Relaxed structures from a DFT study of Ge on Si's site at the C core of the basal 90° Shockley partial in SiC (P63mc)

They can include metastable forms and reference structures, such as a clean host or a free molecule. Learned potentials proposed many of the starting structures, and made any amorphous part.

The defect in the dipole's cell (C448GeSi447, charge -1, net moment 0.9 μB), relaxed in r2SCAN:
896
Lattice="19.5527 -20.1928 -1.5565 17.7566 20.1928 1.5522 0 0 12.3107" pbc="T T T"
C 8.89 -5.505 -0.064
C 17.576 -17.965 -0.014
Si 19.367 -17.341 -0.008
C 19.456 -15.447 -0.01
Si 15.943 -14.796 -0.01
Si 21.244 -14.824 -0.012
C 15.974 -12.904 -0.011
C 21.288 -12.919 -0.012
Si 14.21 -12.276 -0.011
Si 19.516 -12.288 -0.011
Si 24.853 -12.304 -0.02
C 14.206 -10.402 -0.013
C 19.522 -10.394 -0.011
C 24.865 -10.393 -0.014
Si 12.431 -9.792 -0.014
Si 17.744 -9.766 -0.011
Si 23.084 -9.753 -0.012
Si 28.433 -9.758 -0.016
C 12.412 -7.917 -0.019
C 17.721 -7.872 -0.011
C 23.076 -7.842 -0.009
C 28.442 -7.829 -0.009
Si 8.883 -7.354 -0.035
Si 14.172 -7.284 -0.013
Si 19.49 -7.24 -0.009
Si 24.858 -7.196 -0.009
Si 30.234 -7.204 -0.017
C 14.131 -5.406 -0.009
C 19.437 -5.35 -0.008
C 24.83 -5.284 -0.003
C 30.261 -5.288 -0.021
Si 10.645 -4.889 -0.02
Si 5.408 -4.811 -0.021
Si 15.876 -4.748 -0.007
Si 21.202 -4.705 -0.009
Si 32.081 -4.689 -0.011
Si 26.619 -4.617 0.031
C 10.654 -3.058 -0.01
C 5.489 -2.925 -0.019
C 15.776 -2.857 0
C 21.087 -2.81 -0.011
C 32.162 -2.784 -0.016
Si 13.991 -2.255 0.002
Si 3.788 -2.236 0.011
Si 19.267 -2.197 -0.006
Si 24.643 -2.114 0.012
Si 30.374 -2.107 -0.029
C 13.788 -0.367 0.026
C 19.056 -0.312 -0.003
C 36.009 -0.305 -0.006
C 26.564 -2.684 0.091
C 4.051 -0.345 0.072
Si 5.929 0.246 0.124
Si 11.995 0.228 0.068
Si 27.17 0.537 0.37
Si 9.411 0.192 1.189
C 8.072 -3.027 1.361
Si 25.079 0.534 1.404
C 9.004 2.075 1.35
C 20.226 -17.98 1.533
Si 22.031 -17.362 1.535
C 22.12 -15.464 1.53
C 16.808 -15.431 1.527
Si 18.586 -14.81 1.527
Si 23.92 -14.848 1.523
C 13.329 -12.883 1.528
C 18.628 -12.911 1.527
C 23.958 -12.934 1.522
Si 16.861 -12.282 1.527
Si 22.182 -12.294 1.526
C 11.55 -10.411 1.526
C 16.862 -10.397 1.527
C 22.192 -10.391 1.527
C 27.54 -10.404 1.523
Si 9.774 -9.809 1.523
Si 15.087 -9.777 1.527
Si 20.41 -9.761 1.528
Si 25.76 -9.751 1.525
C 9.765 -7.944 1.511
C 15.064 -7.893 1.525
C 20.392 -7.86 1.529
C 25.762 -7.829 1.529
Si 11.53 -7.326 1.525
Si 16.825 -7.257 1.528
Si 22.167 -7.224 1.529
Si 27.549 -7.185 1.535
C 6.257 -5.456 1.515
C 11.51 -5.465 1.528
C 16.773 -5.371 1.531
C 22.119 -5.328 1.531
C 27.557 -5.266 1.547
Si 8.029 -4.876 1.456
Si 13.243 -4.788 1.529
Si 18.528 -4.726 1.531
Si 23.893 -4.674 1.534
Si 29.384 -4.655 1.533
C 2.886 -2.872 1.541
C 13.17 -2.898 1.54
C 18.414 -2.832 1.534
C 23.776 -2.78 1.536
C 29.454 -2.759 1.533
Si 6.372 -2.356 1.526
Si 11.398 -2.313 1.524
Si 16.612 -2.216 1.541
Si 21.94 -2.174 1.533
Si 33.117 -2.173 1.527
C 21.692 -0.291 1.53
C 33.36 -0.283 1.501
Si 19.894 0.329 1.54
Si 35.159 0.338 1.523
Si 29.927 0.396 1.525
C 3.339 2.195 1.546
C 14.383 2.177 1.549
C 19.725 2.221 1.541
Si 5.159 2.797 1.537
Si 10.765 2.757 1.505
Si 16.154 2.821 1.545
Si 21.469 2.865 1.54
Si 31.858 2.893 1.542
C 5.248 4.7 1.537
C 10.688 4.661 1.531
C 16.069 4.712 1.542
C 21.397 4.75 1.545
C 31.923 4.78 1.543
Si 7.052 5.325 1.505
Si 12.47 5.316 1.538
Si 17.839 5.355 1.542
Si 28.428 5.456 1.548
C 7.078 7.243 1.523
C 12.446 7.227 1.54
C 17.799 7.251 1.543
C 23.119 7.283 1.547
C 28.428 7.322 1.543
Si 10.657 7.859 1.537
Si 16.014 7.87 1.543
Si 21.343 7.887 1.544
Si 26.653 7.914 1.548
C 10.659 9.776 1.541
C 16.007 9.764 1.544
C 21.329 9.765 1.542
C 26.645 9.776 1.538
Si 14.229 10.403 1.544
Si 19.558 10.396 1.543
Si 24.869 10.382 1.54
C 24.866 12.25 1.535
C 14.251 12.308 1.546
C 19.572 12.286 1.544
Si 16.04 12.93 1.546
Si 21.347 12.899 1.542
C 16.095 14.823 1.549
C 21.389 14.78 1.543
Si 17.89 15.45 1.549
Si 27.661 -2.091 1.607
C 11.159 -0.426 1.588
C 1.339 -0.317 1.55
C 16.393 -0.331 1.558
Si 3.145 0.304 1.568
Si 14.571 0.284 1.582
C 30.083 2.289 1.558
C 24.91 2.386 1.551
Si 26.663 2.99 1.602
C 26.666 4.846 1.573
Si 23.148 5.404 1.551
C 18.003 17.345 1.555
Si 16.254 17.996 1.552
C 28.155 -0.239 1.737
C 6.744 -0.52 1.761
C 8.28 -0.522 2.471
Si 8.809 -2.355 2.905
Si 8.883 -7.341 3.045
C 8.879 -5.48 3.019
Si 10.618 -4.832 3.049
Si 24.684 -2.118 3.044
C 24.409 -0.236 3.001
C 30.819 -0.249 3.014
Si 22.554 0.36 3.049
Ge 7.932 2.722 2.954
C 7.955 4.715 3.03
C 17.572 -17.965 3.066
Si 19.362 -17.341 3.068
C 19.453 -15.447 3.068
Si 15.952 -14.784 3.067
Si 21.242 -14.822 3.067
C 15.981 -12.897 3.067
C 21.287 -12.918 3.065
Si 14.212 -12.279 3.068
Si 19.515 -12.288 3.067
Si 24.855 -12.306 3.06
C 14.208 -10.405 3.066
C 19.522 -10.394 3.067
C 24.867 -10.394 3.064
Si 12.434 -9.796 3.064
Si 17.743 -9.767 3.067
Si 23.084 -9.754 3.066
Si 28.433 -9.757 3.065
C 12.419 -7.927 3.059
C 17.72 -7.873 3.067
C 23.076 -7.842 3.068
C 28.442 -7.829 3.074
Si 14.174 -7.285 3.063
Si 19.489 -7.241 3.068
Si 24.859 -7.197 3.069
Si 30.235 -7.204 3.075
C 14.134 -5.407 3.064
C 19.435 -5.351 3.071
C 24.832 -5.287 3.069
C 30.262 -5.289 3.084
Si 5.408 -4.817 3.064
Si 15.875 -4.747 3.07
Si 21.2 -4.707 3.07
Si 32.087 -4.697 3.074
Si 26.622 -4.619 3.076
C 5.494 -2.94 3.072
C 10.576 -2.937 3.055
C 15.772 -2.853 3.077
C 21.081 -2.814 3.071
C 32.181 -2.803 3.078
C 26.572 -2.687 3.079
Si 3.78 -2.249 3.081
Si 13.981 -2.248 3.085
Si 19.265 -2.198 3.074
Si 30.412 -2.111 3.07
C 3.962 -0.356 3.111
C 13.7 -0.367 3.139
C 19.046 -0.314 3.072
C 35.997 -0.302 3.075
Si 5.749 0.233 3.147
Si 0.5 0.324 3.094
Si 17.247 0.311 3.085
Si 32.563 0.362 3.051
C 5.993 2.115 3.07
C 11.662 2.118 3.085
C 17.071 2.205 3.082
C 22.354 2.247 3.081
C 32.709 2.255 3.076
C 27.526 2.376 3.148
Si 13.453 2.781 3.089
Si 18.825 2.843 3.078
Si 24.071 2.929 3.101
Si 34.486 2.872 3.077
Si 29.278 2.997 3.092
C 13.377 4.681 3.08
C 18.742 4.731 3.08
C 24.031 4.801 3.1
C 29.302 4.85 3.082
Si 9.764 5.294 3.066
Si 15.157 5.335 3.082
Si 20.501 5.374 3.082
Si 25.785 5.443 3.107
Si 31.074 5.435 3.082
C 9.765 7.219 3.075
C 15.123 7.239 3.082
C 20.464 7.262 3.082
C 25.771 7.31 3.091
Si 7.979 7.868 3.07
Si 13.334 7.861 3.082
Si 18.684 7.878 3.081
Si 23.996 7.903 3.086
Si 29.313 7.917 3.082
C 13.332 9.767 3.083
C 18.672 9.765 3.082
C 23.984 9.77 3.079
Si 11.553 10.421 3.081
Si 16.899 10.399 3.082
Si 22.212 10.39 3.081
C 11.569 12.344 3.085
C 16.919 12.297 3.084
C 22.217 12.27 3.08
Si 18.699 12.918 3.084
Si 23.991 12.868 3.073
Si 13.366 12.952 3.084
C 18.753 14.807 3.087
C 13.411 14.851 3.085
Si 20.537 15.428 3.084
Si 15.221 15.467 3.087
C 15.327 17.364 3.088
Si 18.908 17.981 3.094
Si 11.82 0.218 3.185
Si 27.877 0.564 3.443
Si 8.342 0.206 4.304
C 8.057 -3.007 4.495
Si 29.969 0.539 4.472
C 8.821 2.055 4.548
C 20.224 -17.977 4.609
Si 22.029 -17.356 4.614
C 22.119 -15.461 4.604
C 16.806 -15.434 4.606
Si 18.586 -14.809 4.608
Si 23.917 -14.849 4.598
C 13.325 -12.89 4.607
C 18.627 -12.911 4.606
C 23.957 -12.935 4.598
Si 16.861 -12.282 4.607
Si 22.181 -12.294 4.603
C 11.551 -10.411 4.603
C 16.861 -10.396 4.606
C 22.192 -10.392 4.605
C 27.54 -10.405 4.601
Si 9.775 -9.81 4.598
Si 15.086 -9.775 4.605
Si 20.41 -9.76 4.606
Si 25.761 -9.75 4.603
C 9.766 -7.946 4.583
C 15.063 -7.891 4.604
C 20.393 -7.858 4.607
C 25.761 -7.827 4.608
Si 11.529 -7.324 4.589
Si 16.825 -7.256 4.606
Si 22.17 -7.221 4.607
Si 27.545 -7.177 4.613
C 6.257 -5.463 4.597
C 11.508 -5.46 4.581
C 16.772 -5.371 4.609
C 22.126 -5.323 4.608
C 27.535 -5.243 4.625
Si 8.021 -4.868 4.555
Si 13.249 -4.799 4.603
Si 18.527 -4.725 4.61
Si 23.904 -4.667 4.607
Si 29.339 -4.604 4.609
C 2.888 -2.868 4.622
C 13.183 -2.919 4.612
C 18.412 -2.833 4.613
C 23.81 -2.765 4.599
C 29.337 -2.631 4.605
Si 11.416 -2.366 4.626
Si 6.375 -2.298 4.609
Si 16.612 -2.217 4.617
Si 21.951 -2.172 4.603
Si 33.126 -2.173 4.609
C 1.355 -0.318 4.642
C 16.406 -0.331 4.623
C 21.693 -0.292 4.58
C 33.359 -0.283 4.607
Si 14.596 0.286 4.64
Si 19.892 0.328 4.602
Si 35.157 0.339 4.618
Si 25.118 0.388 4.6
C 3.353 2.19 4.639
C 14.398 2.18 4.623
C 19.72 2.221 4.616
C 24.957 2.286 4.632
C 30.141 2.39 4.62
Si 10.687 2.681 4.604
Si 5.18 2.785 4.637
Si 16.161 2.824 4.62
Si 21.463 2.865 4.617
Si 31.893 2.936 4.618
C 10.655 4.62 4.61
C 5.255 4.691 4.617
C 16.073 4.714 4.619
C 21.394 4.751 4.621
C 26.664 4.833 4.649
C 31.942 4.809 4.619
Si 7.059 5.311 4.594
Si 12.452 5.296 4.617
Si 17.841 5.356 4.62
Si 23.142 5.416 4.627
Si 28.429 5.446 4.631
C 7.081 7.234 4.609
C 12.438 7.216 4.618
C 17.8 7.252 4.62
C 23.116 7.29 4.624
C 28.428 7.315 4.623
Si 10.655 7.859 4.616
Si 16.015 7.87 4.62
Si 21.34 7.89 4.622
Si 26.654 7.913 4.626
C 10.659 9.776 4.62
C 16.007 9.765 4.621
C 21.328 9.767 4.62
C 26.645 9.774 4.616
Si 14.23 10.405 4.621
Si 19.557 10.397 4.621
Si 24.87 10.384 4.617
C 14.251 12.311 4.623
C 19.571 12.286 4.622
C 24.867 12.254 4.611
Si 16.04 12.931 4.623
Si 21.346 12.898 4.62
C 16.095 14.824 4.625
C 21.388 14.778 4.621
Si 17.89 15.452 4.626
C 18.002 17.348 4.632
Si 16.251 17.996 4.63
Si 27.381 -2.063 4.673
C 6.592 -0.403 4.688
Si 3.171 0.299 4.667
Si 26.669 2.972 4.675
C 11.025 -0.538 4.838
C 26.892 -0.232 4.798
C 9.483 -0.566 5.519
Si 8.975 -2.392 5.972
C 17.576 -17.965 6.142
Si 19.367 -17.34 6.149
C 19.455 -15.447 6.145
Si 15.942 -14.796 6.145
Si 21.243 -14.824 6.144
C 15.974 -12.904 6.144
C 21.288 -12.919 6.143
Si 14.21 -12.276 6.144
Si 19.516 -12.288 6.144
Si 24.855 -12.308 6.137
C 14.206 -10.402 6.143
C 19.522 -10.394 6.144
C 24.867 -10.395 6.142
Si 12.431 -9.792 6.141
Si 17.744 -9.766 6.144
Si 23.085 -9.754 6.143
Si 28.433 -9.758 6.14
C 12.412 -7.917 6.136
C 17.721 -7.872 6.145
C 23.076 -7.842 6.146
C 28.442 -7.829 6.147
Si 8.883 -7.354 6.12
Si 14.172 -7.283 6.143
Si 19.49 -7.24 6.146
Si 24.858 -7.196 6.147
Si 30.234 -7.204 6.139
C 8.89 -5.505 6.092
C 14.131 -5.406 6.146
C 19.437 -5.35 6.147
C 30.261 -5.288 6.135
Si 10.645 -4.89 6.136
Si 5.408 -4.812 6.134
Si 15.875 -4.748 6.149
Si 21.202 -4.705 6.146
Si 32.081 -4.689 6.144
C 10.655 -3.06 6.146
C 5.489 -2.926 6.136
C 21.087 -2.81 6.144
C 32.162 -2.784 6.139
Si 19.267 -2.197 6.15
Si 30.374 -2.107 6.127
C 24.233 -0.26 6.104
C 30.64 -0.216 6.079
Si 22.49 0.351 6.129
Si 32.497 0.373 6.126
C 11.694 2.121 6.145
Si 7.95 2.721 6.1
C 7.957 4.647 6.126
Si 9.758 5.284 6.145
Si 7.979 7.869 6.149
C 24.83 -5.284 6.152
Si 26.619 -4.617 6.186
C 15.775 -2.857 6.156
C 26.564 -2.684 6.246
Si 13.99 -2.254 6.158
Si 3.787 -2.236 6.166
Si 24.643 -2.114 6.167
C 13.785 -0.367 6.182
C 4.051 -0.345 6.226
C 19.056 -0.312 6.152
C 36.009 -0.305 6.15
Si 11.991 0.228 6.227
Si 0.494 0.325 6.168
Si 17.242 0.311 6.165
C 6.096 2.141 6.183
C 17.068 2.204 6.162
C 22.345 2.247 6.151
C 32.697 2.256 6.155
C 27.515 2.354 6.226
Si 13.467 2.795 6.154
Si 18.825 2.841 6.158
Si 24.066 2.934 6.154
Si 29.271 2.947 6.175
Si 34.48 2.866 6.157
C 13.383 4.688 6.156
C 18.741 4.729 6.159
C 24.029 4.803 6.159
C 29.294 4.82 6.168
Si 15.16 5.338 6.156
Si 20.502 5.372 6.16
Si 25.785 5.442 6.181
Si 31.066 5.422 6.16
C 9.761 7.213 6.152
C 15.125 7.24 6.158
C 20.464 7.262 6.16
C 25.771 7.309 6.167
Si 13.335 7.86 6.156
Si 18.684 7.878 6.16
Si 23.995 7.902 6.163
Si 29.314 7.918 6.16
C 13.334 9.765 6.158
C 18.672 9.765 6.16
C 23.984 9.769 6.157
Si 11.556 10.416 6.159
Si 16.898 10.399 6.16
Si 22.212 10.39 6.158
C 11.575 12.333 6.163
C 16.918 12.297 6.162
C 22.217 12.269 6.158
Si 13.369 12.949 6.164
Si 18.699 12.919 6.161
Si 23.991 12.865 6.152
C 13.417 14.847 6.167
C 18.752 14.808 6.164
Si 20.538 15.43 6.163
Si 15.224 15.467 6.166
C 15.333 17.363 6.169
Si 18.91 17.981 6.175
Si 5.928 0.246 6.278
Si 27.17 0.537 6.526
Si 9.404 0.203 7.359
C 8.071 -3.03 7.518
Si 8.029 -4.878 7.612
Si 25.079 0.534 7.559
C 8.967 2.095 7.573
C 20.229 -17.979 7.688
Si 22.035 -17.362 7.691
C 22.12 -15.464 7.685
C 16.807 -15.431 7.682
Si 18.586 -14.81 7.682
Si 23.92 -14.849 7.678
C 13.329 -12.883 7.683
C 18.627 -12.911 7.683
C 23.957 -12.936 7.677
Si 16.861 -12.282 7.682
Si 22.182 -12.294 7.681
C 11.55 -10.411 7.681
C 16.862 -10.397 7.682
C 22.192 -10.392 7.682
C 27.541 -10.407 7.678
Si 9.774 -9.809 7.678
Si 15.086 -9.777 7.682
Si 20.41 -9.761 7.683
Si 25.761 -9.753 7.681
C 9.765 -7.944 7.666
C 15.064 -7.893 7.681
C 20.392 -7.86 7.685
C 25.762 -7.83 7.685
Si 11.53 -7.327 7.681
Si 16.825 -7.256 7.684
Si 22.168 -7.224 7.685
Si 27.549 -7.186 7.69
C 6.256 -5.457 7.671
C 11.51 -5.466 7.684
C 16.773 -5.371 7.687
C 22.119 -5.329 7.686
C 27.556 -5.267 7.702
Si 13.243 -4.788 7.684
Si 18.528 -4.726 7.687
Si 23.893 -4.674 7.689
Si 29.384 -4.655 7.688
C 2.887 -2.871 7.697
C 13.169 -2.897 7.697
C 18.414 -2.832 7.689
C 23.776 -2.78 7.691
C 29.453 -2.759 7.689
Si 6.371 -2.357 7.681
Si 11.396 -2.312 7.681
Si 16.612 -2.216 7.696
Si 21.94 -2.174 7.688
Si 33.117 -2.173 7.683
C 11.156 -0.422 7.748
C 1.341 -0.317 7.706
C 16.393 -0.331 7.713
C 21.692 -0.291 7.686
C 33.36 -0.283 7.656
Si 3.148 0.305 7.724
Si 14.572 0.285 7.738
Si 19.894 0.329 7.695
Si 35.159 0.338 7.679
Si 29.927 0.396 7.68
C 3.35 2.195 7.707
C 14.384 2.178 7.705
C 19.725 2.221 7.696
C 30.083 2.289 7.713
C 24.91 2.386 7.706
Si 5.176 2.798 7.699
Si 10.751 2.757 7.672
Si 16.155 2.822 7.701
Si 21.469 2.865 7.695
Si 31.858 2.893 7.698
C 5.249 4.7 7.692
C 10.688 4.661 7.686
C 16.069 4.713 7.697
C 21.397 4.75 7.7
C 26.666 4.846 7.728
C 31.923 4.78 7.698
Si 7.055 5.309 7.666
Si 12.469 5.316 7.694
Si 17.839 5.355 7.698
Si 23.148 5.404 7.706
Si 28.428 5.456 7.703
C 7.081 7.232 7.683
C 12.445 7.227 7.696
C 17.799 7.251 7.698
C 23.12 7.283 7.702
C 28.428 7.322 7.698
Si 10.655 7.855 7.693
Si 16.014 7.87 7.698
Si 21.343 7.887 7.699
Si 26.653 7.914 7.703
C 10.659 9.774 7.697
C 16.007 9.764 7.699
C 21.329 9.765 7.697
C 26.645 9.776 7.693
Si 14.229 10.402 7.699
Si 19.558 10.396 7.698
Si 24.869 10.382 7.695
C 24.866 12.25 7.69
C 14.251 12.308 7.702
C 19.572 12.286 7.7
Si 16.04 12.93 7.702
Si 21.347 12.899 7.697
C 16.095 14.823 7.704
C 21.389 14.78 7.698
Si 17.89 15.45 7.705
C 18.003 17.345 7.711
Si 16.254 17.996 7.708
Si 27.661 -2.091 7.762
Si 26.663 2.99 7.757
C 6.743 -0.523 7.914
C 28.155 -0.239 7.892
C 8.276 -0.529 8.627
Si 8.807 -2.358 9.06
Si 7.94 2.72 9.124
C 17.572 -17.964 9.22
Si 19.362 -17.341 9.222
C 19.453 -15.447 9.222
Si 15.952 -14.784 9.222
Si 21.242 -14.821 9.222
C 15.98 -12.897 9.223
C 21.286 -12.918 9.22
Si 14.212 -12.279 9.224
Si 19.515 -12.288 9.222
Si 24.857 -12.31 9.214
C 14.208 -10.405 9.222
C 19.522 -10.394 9.222
C 24.868 -10.397 9.219
Si 12.434 -9.796 9.219
Si 17.743 -9.767 9.222
Si 23.085 -9.755 9.221
Si 28.433 -9.757 9.219
C 12.419 -7.928 9.214
C 17.72 -7.873 9.223
C 23.077 -7.843 9.223
C 28.442 -7.829 9.229
Si 8.883 -7.341 9.2
Si 14.174 -7.285 9.218
Si 19.489 -7.241 9.223
Si 24.859 -7.197 9.224
Si 30.235 -7.204 9.23
C 8.879 -5.481 9.175
C 14.134 -5.407 9.219
C 19.435 -5.351 9.226
C 24.832 -5.287 9.225
C 30.262 -5.289 9.239
Si 5.408 -4.818 9.22
Si 10.618 -4.833 9.204
Si 15.875 -4.747 9.225
Si 21.2 -4.707 9.225
Si 32.087 -4.697 9.23
Si 26.622 -4.619 9.231
C 5.495 -2.941 9.228
C 10.575 -2.938 9.211
C 15.772 -2.853 9.233
C 21.081 -2.815 9.226
C 32.181 -2.803 9.234
C 26.572 -2.687 9.234
Si 3.783 -2.246 9.236
Si 13.981 -2.248 9.24
Si 19.265 -2.198 9.229
Si 24.684 -2.118 9.2
Si 30.412 -2.111 9.225
C 19.047 -0.314 9.228
C 35.998 -0.302 9.23
C 24.409 -0.236 9.156
C 30.819 -0.249 9.17
Si 0.501 0.324 9.25
Si 17.248 0.311 9.24
Si 22.554 0.36 9.204
Si 32.562 0.362 9.206
C 6.065 2.133 9.223
C 11.664 2.119 9.24
C 17.072 2.205 9.236
C 22.354 2.247 9.236
C 32.709 2.255 9.231
Si 13.454 2.782 9.244
Si 18.826 2.844 9.234
Si 34.485 2.872 9.232
Si 29.277 2.997 9.247
C 7.955 4.643 9.182
C 13.378 4.681 9.236
C 18.742 4.731 9.236
C 29.301 4.85 9.238
Si 9.758 5.279 9.22
Si 15.158 5.335 9.237
Si 20.502 5.374 9.237
Si 31.074 5.435 9.237
C 9.761 7.209 9.231
C 15.123 7.239 9.237
C 20.464 7.262 9.238
C 25.771 7.31 9.246
Si 7.979 7.864 9.225
Si 13.334 7.861 9.237
Si 18.684 7.878 9.237
Si 23.996 7.903 9.241
Si 29.313 7.917 9.237
C 13.333 9.767 9.238
C 18.673 9.765 9.237
C 23.984 9.769 9.235
Si 11.553 10.42 9.237
Si 16.899 10.399 9.238
Si 22.212 10.39 9.236
C 11.569 12.343 9.24
C 16.919 12.297 9.24
C 22.217 12.27 9.235
Si 18.699 12.919 9.239
Si 23.99 12.868 9.229
Si 13.366 12.952 9.239
C 18.753 14.807 9.242
C 13.411 14.851 9.241
Si 20.538 15.428 9.24
Si 15.221 15.467 9.243
C 15.327 17.364 9.244
Si 18.909 17.982 9.25
C 3.971 -0.35 9.266
C 13.701 -0.366 9.294
Si 5.762 0.243 9.301
Si 11.822 0.219 9.341
C 27.526 2.376 9.303
Si 24.071 2.929 9.256
C 24.031 4.801 9.256
Si 25.785 5.443 9.262
Si 27.877 0.564 9.599
Si 8.338 0.213 10.447
C 8.056 -3.009 10.65
Si 29.969 0.539 10.627
C 8.796 2.08 10.648
C 9.766 -7.946 10.739
Si 11.529 -7.324 10.744
C 11.508 -5.46 10.737
Si 8.02 -4.869 10.71
C 21.693 -0.292 10.735
Si 7.063 5.295 10.743
C 20.224 -17.977 10.76
Si 22.029 -17.356 10.764
C 22.119 -15.461 10.758
C 16.806 -15.434 10.761
Si 18.586 -14.809 10.763
Si 23.917 -14.849 10.752
C 13.325 -12.89 10.762
C 18.627 -12.911 10.761
C 23.957 -12.936 10.753
Si 16.861 -12.282 10.762
Si 22.181 -12.294 10.758
C 11.551 -10.411 10.758
C 16.861 -10.396 10.762
C 22.192 -10.392 10.76
C 27.54 -10.405 10.754
Si 9.775 -9.81 10.754
Si 15.086 -9.775 10.76
Si 20.41 -9.76 10.761
Si 25.761 -9.75 10.758
C 15.063 -7.891 10.759
C 20.393 -7.858 10.762
C 25.761 -7.827 10.763
Si 16.825 -7.256 10.761
Si 22.17 -7.221 10.762
Si 27.545 -7.177 10.768
C 6.256 -5.463 10.752
C 16.773 -5.371 10.764
C 22.126 -5.323 10.763
C 27.535 -5.243 10.78
Si 13.249 -4.799 10.758
Si 18.527 -4.726 10.765
Si 23.904 -4.667 10.762
Si 29.339 -4.604 10.765
C 2.89 -2.866 10.776
C 13.184 -2.919 10.767
C 18.413 -2.833 10.768
C 23.81 -2.765 10.754
C 29.337 -2.632 10.761
Si 11.417 -2.366 10.78
Si 6.375 -2.297 10.764
Si 16.613 -2.217 10.772
Si 21.951 -2.172 10.758
Si 33.126 -2.173 10.764
Si 27.381 -2.063 10.829
C 6.592 -0.402 10.844
C 1.357 -0.317 10.797
C 16.407 -0.331 10.778
C 33.359 -0.283 10.762
Si 3.175 0.301 10.821
Si 14.598 0.286 10.794
Si 19.892 0.328 10.757
Si 35.157 0.34 10.773
Si 25.118 0.388 10.755
C 3.364 2.19 10.79
C 14.402 2.18 10.776
C 19.72 2.221 10.771
C 24.957 2.286 10.788
C 30.141 2.39 10.776
Si 10.683 2.684 10.751
Si 5.198 2.785 10.785
Si 16.163 2.825 10.775
Si 21.463 2.865 10.772
Si 31.893 2.936 10.773
Si 26.669 2.972 10.83
C 10.655 4.62 10.766
C 5.256 4.69 10.771
C 16.074 4.714 10.774
C 21.394 4.751 10.776
C 26.664 4.833 10.804
C 31.942 4.809 10.774
Si 12.452 5.296 10.772
Si 17.841 5.357 10.775
Si 23.142 5.416 10.782
Si 28.429 5.446 10.787
C 7.083 7.224 10.76
C 12.437 7.216 10.773
C 17.801 7.252 10.776
C 23.116 7.29 10.779
C 28.428 7.315 10.778
Si 10.653 7.855 10.77
Si 16.015 7.871 10.775
Si 21.341 7.89 10.777
Si 26.654 7.913 10.782
C 10.658 9.774 10.774
C 16.008 9.765 10.776
C 21.328 9.767 10.775
C 26.645 9.774 10.771
Si 14.23 10.405 10.776
Si 19.557 10.397 10.776
Si 24.87 10.384 10.772
C 14.251 12.311 10.778
C 19.571 12.286 10.777
C 24.867 12.254 10.767
Si 16.04 12.931 10.778
Si 21.346 12.898 10.775
C 16.095 14.824 10.781
C 21.388 14.778 10.777
Si 17.891 15.452 10.782
C 18.002 17.349 10.788
Si 16.251 17.997 10.785
C 11.028 -0.537 10.989
C 26.892 -0.232 10.954
C 9.485 -0.561 11.66
Si 8.975 -2.389 12.122
C 30.64 -0.216 12.235
Si 7.952 2.72 12.23
C 24.233 -0.26 12.259
Si 0.494 0.325 12.321
Si 17.242 0.311 12.321
Si 22.49 0.351 12.285
Si 32.497 0.373 12.281
C 6.098 2.142 12.341
C 11.7 2.121 12.29
C 17.069 2.204 12.317
C 22.345 2.247 12.307
C 32.697 2.256 12.31
Si 13.471 2.795 12.305
Si 18.825 2.841 12.314
Si 24.066 2.934 12.31
Si 29.271 2.947 12.331
Si 34.48 2.866 12.312
C 7.958 4.646 12.283
C 13.384 4.688 12.31
C 18.742 4.729 12.314
C 24.029 4.803 12.314
C 29.294 4.82 12.324
Si 9.759 5.284 12.3
Si 15.161 5.339 12.311
Si 20.502 5.372 12.316
Si 25.785 5.442 12.336
Si 31.066 5.422 12.315
C 9.761 7.213 12.308
C 15.125 7.24 12.313
C 20.464 7.262 12.316
C 25.771 7.309 12.322
Si 7.979 7.868 12.3
Si 13.335 7.86 12.311
Si 18.684 7.878 12.315
Si 23.995 7.902 12.318
Si 29.314 7.918 12.315
C 13.334 9.765 12.313
C 18.672 9.765 12.315
C 23.984 9.769 12.312
Si 11.556 10.416 12.313
Si 16.898 10.399 12.316
Si 22.212 10.39 12.314
C 11.575 12.333 12.318
C 16.918 12.297 12.317
C 22.217 12.269 12.313
Si 13.369 12.949 12.319
Si 18.699 12.919 12.317
Si 23.991 12.865 12.308
C 13.417 14.847 12.323
C 18.753 14.808 12.319
Si 20.538 15.431 12.318
Si 15.224 15.467 12.321
C 15.333 17.363 12.324
Si 18.911 17.982 12.33
C 27.515 2.354 12.382
